DFT results

When the aqueous [Au(C2H7NO)(H2O)3]³⁺ ion (square planar, singlet, ligand bound by 1 amine N, protonated at alcohol O; ligand, in any protonation state: ethanolamine) is calculated with ωB97M-V/SMD//B3LYP-D4 with 12 explicit outer waters, the total intrinsic atomic orbital charge on the outer waters is 0.88 e.
When [Ba(H3SiO4)(H2O)7]⁺(aq) (dodecahedral, singlet, ligand bound by 1 OH, protonated at O ×2 and coordinated O; ligand, in any protonation state: silicate) is calculated with ωB97M-V/SMD//B3LYP-D4 with 12 explicit outer waters, the total intrinsic atomic orbital charge on the outer waters is 0.37 e.
When the uncharged aqueous species [TaO(C3H7NO2)(OH)3(H2O)] (octahedral, singlet, ligand bound by 1 carboxyl O, protonated at amine N; ligand, in any protonation state: L-alaninate) is calculated with ωB97M-V/SMD//B3LYP-D4 with 12 explicit outer waters, the total intrinsic atomic orbital charge on the outer waters is -0.01 e.
We ran ωB97M-V/SMD//B3LYP-D4 with 12 explicit outer waters on [AlF2(H2O)4]⁺(aq) (oct., spin mult. 1) and found that its total intrinsic atomic orbital charge on the outer waters is 0.43 e.
When aqueous [Cu(C6H6O7)(H2O)3] (octahedral, doublet, ligand bound by 1 alcohol OH and 2 carboxyl O, protonated at carboxyl O and coordinated alcohol O; ligand, in any protonation state: citrate) is calculated with ωB97M-V/SMD//B3LYP-D4 with 12 explicit outer waters, the total intrinsic atomic orbital charge on the outer waters is 0.02 e.
We ran ωB97M-V/SMD//B3LYP-D4 with 12 explicit outer waters on [SrCl(H2O)7]⁺(aq) (SAPR-8, S = 0) and found that its total intrinsic atomic orbital charge on the outer waters is 0.29 e.
We ran ωB97M-V/SMD//B3LYP-D4 with 12 explicit outer waters on [Ru(C5H7O2)(H2O)4]⁺(aq) (octahedral, singlet, ligand bound by 2 carbonyl O; ligand, in any protonation state: acetylacetonate) and found that its total intrinsic atomic orbital charge on the outer waters is 0.22 e.
When the monoanion [Zn(C2O4)(OH)(H2O)2]⁻ in water solution (trigonal bipyramidal, singlet, ligand bound by 2 carboxyl O; ligand, in any protonation state: oxalate) is calculated with ωB97M-V/SMD//B3LYP-D4 with 12 explicit outer waters, the total intrinsic atomic orbital charge on the outer waters is -0.25 e.
We ran ωB97M-V/SMD//B3LYP-D4 with 12 explicit outer waters on [TiOCl(H2O)4]⁺(aq) (oct., spin mult. 1) and found that its total intrinsic atomic orbital charge on the outer waters is 0.55 e.
When [MoO3(C2H4O2)(H2O)]²⁻ dissolved in water (octahedral, singlet, ligand bound by 2 alcohol O; ligand, in any protonation state: ethylene glycol) is calculated with ωB97M-V/SMD//B3LYP-D4 with 12 explicit outer waters, the total intrinsic atomic orbital charge on the outer waters is -0.55 e.
We ran ωB97M-V/SMD//B3LYP-D4 with 12 explicit outer waters on [Co(C2H7NO)(OH)(H2O)3]⁺(aq) (octahedral, quartet, ligand bound by 1 alcohol OH and 1 amine N, protonated at coordinated alcohol O; ligand, in any protonation state: ethanolamine) and found that its total intrinsic atomic orbital charge on the outer waters is 0.07 e.
When [MoO3(C6H5O)(OH)]²⁻ dissolved in water (trigonal bipyramidal, singlet, ligand bound by 1 phenolic O; ligand, in any protonation state: phenolate) is calculated with ωB97M-V/SMD//B3LYP-D4 with 12 explicit outer waters, the total intrinsic atomic orbital charge on the outer waters is -0.51 e.
We ran ωB97M-V/SMD//B3LYP-D4 with 12 explicit outer waters on the uncharged aqueous species [RuO(HO2)2(O2)(H2O)] (trigonal bipyramidal, triplet, ligand bound by 3 O, protonated at O ×2; ligand, in any protonation state: peroxide) (remark: a ligand is largely a radical, so the oxidation state is only formal; a structure keeps a stray imaginary mode) and found that its total intrinsic atomic orbital charge on the outer waters is 0.29 e.
When [GeF6]²⁻ dissolved in water (oct., spin mult. 1) is calculated with ωB97M-V/SMD//B3LYP-D4 with 12 explicit outer waters, the total intrinsic atomic orbital charge on the outer waters is -0.34 e.
When the aqueous [Ru(C5H5N)(H2O)5]³⁺ ion (octahedral, doublet, ligand bound by 1 ring N; ligand, in any protonation state: pyridine) is calculated with ωB97M-V/SMD//B3LYP-D4 with 12 explicit outer waters, the total intrinsic atomic orbital charge on the outer waters is 0.90 e.
We ran ωB97M-V/SMD//B3LYP-D4 with 12 explicit outer waters on the uncharged aqueous species [Ta(CHO2)(OH)4(H2O)] (octahedral, singlet, ligand bound by 1 carboxyl O; ligand, in any protonation state: formate) and found that its total intrinsic atomic orbital charge on the outer waters is 0.17 e.
We ran ωB97M-V/SMD//B3LYP-D4 with 12 explicit outer waters on the dication [In(C2H8N2)(OH)(H2O)3]²⁺ in water (octahedral, singlet, ligand bound by 2 amine N; ligand, in any protonation state: ethylenediamine) and found that its total intrinsic atomic orbital charge on the outer waters is 0.36 e.
When the uncharged aqueous species [Co(SO3)(H2O)5] (octahedral, quartet, ligand bound by 1 O; ligand, in any protonation state: sulfite) is calculated with ωB97M-V/SMD//B3LYP-D4 with 12 explicit outer waters, the total intrinsic atomic orbital charge on the outer waters is -0.04 e.
We ran ωB97M-V/SMD//B3LYP-D4 with 12 explicit outer waters on aqueous [Fe(C3H2O4)(OH)(H2O)3] (octahedral, sextet, ligand bound by 2 carboxyl O; ligand, in any protonation state: malonate) and found that its total intrinsic atomic orbital charge on the outer waters is 0.16 e.
When [Ru(NH3)(H2O)5]4+ (solvent: water) (six-coordinate octahedral, total spin 1) is calculated with ωB97M-V/SMD//B3LYP-D4 with 12 explicit outer waters, the total intrinsic atomic orbital charge on the outer waters is 1.26 e.
We ran ωB97M-V/SMD//B3LYP-D4 with 12 explicit outer waters on aqueous [CoF4(H2O)2]⁻ (octahedral, singlet) and found that its total intrinsic atomic orbital charge on the outer waters is -0.13 e.
When [PtCl4(OH)2]²⁻ dissolved in water (oct., spin mult. 1) is calculated with ωB97M-V/SMD//B3LYP-D4 with 12 explicit outer waters, the total intrinsic atomic orbital charge on the outer waters is -0.49 e.
When [Co(C3H3O4)(H2O)5]⁺(aq) (octahedral, quartet, ligand bound by 1 carboxyl O, protonated at carboxyl O; ligand, in any protonation state: malonate) is calculated with ωB97M-V/SMD//B3LYP-D4 with 12 explicit outer waters, the total intrinsic atomic orbital charge on the outer waters is 0.41 e.
We ran ωB97M-V/SMD//B3LYP-D4 with 12 explicit outer waters on [CoF3(OH)(H2O)2]²⁻ dissolved in water (octahedral, S = 3/2) and found that its total intrinsic atomic orbital charge on the outer waters is -0.61 e.